DFT results

r2SCAN run on FeUB4 (No. 55) (remark: the magnetic order is undecided) finished: largest atomic magnetic moment = 1.35 μB, magnetic polarization J = 0.57 T, absolute value of the spin polarization at EF = 60 %